First-principles data

r²SCAN predicts that HgRb2F5 in C2/c, monoclinic has an average atomic basin volume of rubidium from Bader analysis of 26.4 Å3, an average atomic basin volume of mercury from Bader analysis of 16.5 Å3 and an average atomic basin volume of fluorine from Bader analysis of 17.2 Å3. r2SCAN+rVV10 predicts that C17H10Br2F2N6 in P21/m, monoclinic has an average atomic basin volume of carbon from Bader analysis of 9.8 Å3, an average atomic basin volume of hydrogen from Bader analysis of 6.0 Å3, an average atomic basin volume of nitrogen from Bader analysis of 12.4 Å3, an average atomic basin volume of bromine from Bader analysis of 39.0 Å3 and an average atomic basin volume of fluorine from Bader analysis of 14.3 Å3. r²SCAN gives Ce2VWN6 in P21/c an average atomic basin volume of cerium from Bader analysis of 15.6 Å3, an average atomic basin volume of vanadium from Bader analysis of 6.8 Å3, an average atomic basin volume of tungsten from Bader analysis of 9.4 Å3 and an average atomic basin volume of nitrogen from Bader analysis of 11.5 Å3. r2SCAN+U predicts that MoTaZn2O6 in P21/m, monoclinic has an average atomic basin volume of zinc from Bader analysis of 9.4 Å3, an average atomic basin volume of tantalum from Bader analysis of 9.0 Å3, an average atomic basin volume of molybdenum from Bader analysis of 12.2 Å3 and an average atomic basin volume of oxygen from Bader analysis of 11.5 Å3. r2SCAN+rVV10 gives C4H6N4O4 in P-1, triclinic an average atomic basin volume of carbon from Bader analysis of 5.7 Å3, an average atomic basin volume of hydrogen from Bader analysis of 2.4 Å3, an average atomic basin volume of oxygen from Bader analysis of 15.6 Å3 and an average atomic basin volume of nitrogen from Bader analysis of 13.5 Å3. r²SCAN gives ordered Ta2W0.5Mo2.5 in P4/mmm, tetragonal an average atomic basin volume of tantalum from Bader analysis of 15.4 Å3, an average atomic basin volume of tungsten from Bader analysis of 17.0 Å3 and an average atomic basin volume of molybdenum from Bader analysis of 17.2 Å3. r2SCAN+U predicts that NiGeO3 in R-3, rhombohedral has an average atomic basin volume of nickel from Bader analysis of 8.8 Å3, an average atomic basin volume of germanium from Bader analysis of 6.2 Å3 and an average atomic basin volume of oxygen from Bader analysis of 11.1 Å3. r²SCAN predicts that Sn2AgMgCa in I-4m2, tetragonal has an average atomic basin volume of calcium from Bader analysis of 16.3 Å3, an average atomic basin volume of magnesium from Bader analysis of 7.3 Å3, an average atomic basin volume of silver from Bader analysis of 26.7 Å3 and an average atomic basin volume of tin from Bader analysis of 38.1 Å3. r2SCAN+rVV10 predicts that C12H11F3N6 in P-1 has an average atomic basin volume of carbon from Bader analysis of 8.9 Å3, an average atomic basin volume of hydrogen from Bader analysis of 6.2 Å3, an average atomic basin volume of nitrogen from Bader analysis of 17.0 Å3 and an average atomic basin volume of fluorine from Bader analysis of 15.0 Å3. r²SCAN gives RhW5Ta6 in Immm, orthorhombic an average atomic basin volume of tantalum from Bader analysis of 14.5 Å3, an average atomic basin volume of tungsten from Bader analysis of 18.8 Å3 and an average atomic basin volume of rhodium from Bader analysis of 19.0 Å3. r²SCAN predicts that GaPtHf4 in P4/mcc, tetragonal has an average atomic basin volume of hafnium from Bader analysis of 18.3 Å3, an average atomic basin volume of platinum from Bader analysis of 23.6 Å3 and an average atomic basin volume of gallium from Bader analysis of 21.5 Å3. r2SCAN+rVV10 gives Bi2PrRb3S6 in C2/m, monoclinic an average atomic basin volume of rubidium from Bader analysis of 27.7 Å3, an average atomic basin volume of praseodymium from Bader analysis of 20.2 Å3, an average atomic basin volume of bismuth from Bader analysis of 22.4 Å3 and an average atomic basin volume of sulfur from Bader analysis of 32.8 Å3. r²SCAN predicts that GaZnIrCa in Amm2, orthorhombic has an average atomic basin volume of calcium from Bader analysis of 13.8 Å3, an average atomic basin volume of iridium from Bader analysis of 26.1 Å3, an average atomic basin volume of zinc from Bader analysis of 17.8 Å3 and an average atomic basin volume of gallium from Bader analysis of 18.6 Å3. r²SCAN predicts that Cr3V in Cmcm, orthorhombic has an average atomic basin volume of vanadium from Bader analysis of 11.6 Å3 and an average atomic basin volume of chromium from Bader analysis of 13.3 Å3. r²SCAN predicts that In3PdSc3Ge2 in P-62m, hexagonal has an average atomic basin volume of scandium from Bader analysis of 12.7 Å3, an average atomic basin volume of palladium from Bader analysis of 22.3 Å3, an average atomic basin volume of indium from Bader analysis of 21.9 Å3 and an average atomic basin volume of germanium from Bader analysis of 27.1 Å3. r²SCAN gives PtPdLaGe2 in P4/nmm, tetragonal an average atomic basin volume of lanthanum from Bader analysis of 21.3 Å3, an average atomic basin volume of palladium from Bader analysis of 19.9 Å3, an average atomic basin volume of platinum from Bader analysis of 23.4 Å3 and an average atomic basin volume of germanium from Bader analysis of 16.4 Å3. r²SCAN gives ZnCoY2 in P21/m, monoclinic an average atomic basin volume of yttrium from Bader analysis of 18.1 Å3, an average atomic basin volume of cobalt from Bader analysis of 26.4 Å3 and an average atomic basin volume of zinc from Bader analysis of 25.2 Å3. r²SCAN gives InY5 in Cmmm, orthorhombic an average atomic basin volume of yttrium from Bader analysis of 26.7 Å3 and an average atomic basin volume of indium from Bader analysis of 45.5 Å3. r²SCAN gives KMoO2(PO4) in Fddd an average atomic basin volume of potassium from Bader analysis of 20.5 Å3, an average atomic basin volume of molybdenum from Bader analysis of 9.1 Å3, an average atomic basin volume of phosphorus from Bader analysis of 2.8 Å3 and an average atomic basin volume of oxygen from Bader analysis of 15.7 Å3. r²SCAN gives Mg3IrBi in Pmma an average atomic basin volume of magnesium from Bader analysis of 7.4 Å3, an average atomic basin volume of iridium from Bader analysis of 42.2 Å3 and an average atomic basin volume of bismuth from Bader analysis of 44.1 Å3. r²SCAN predicts that LaBa2B18 in P4/mmm, tetragonal has an average atomic basin volume of barium from Bader analysis of 21.6 Å3, an average atomic basin volume of lanthanum from Bader analysis of 20.1 Å3 and an average atomic basin volume of boron from Bader analysis of 9.0 Å3. r²SCAN predicts that Mg2Ag2AsO6 in C2/m, monoclinic has an average atomic basin volume of silver from Bader analysis of 18.8 Å3, an average atomic basin volume of magnesium from Bader analysis of 4.6 Å3, an average atomic basin volume of arsenic from Bader analysis of 5.9 Å3 and an average atomic basin volume of oxygen from Bader analysis of 13.4 Å3. r²SCAN predicts that BaGdZn3GaO7 in P63mc has an average atomic basin volume of barium from Bader analysis of 25.6 Å3, an average atomic basin volume of gadolinium from Bader analysis of 14.5 Å3, an average atomic basin volume of zinc from Bader analysis of 10.7 Å3, an average atomic basin volume of gallium from Bader analysis of 8.7 Å3 and an average atomic basin volume of oxygen from Bader analysis of 14.5 Å3. r²SCAN gives Zn5Au6Sc in Cmmm, orthorhombic an average atomic basin volume of scandium from Bader analysis of 10.1 Å3, an average atomic basin volume of gold from Bader analysis of 21.0 Å3 and an average atomic basin volume of zinc from Bader analysis of 11.8 Å3.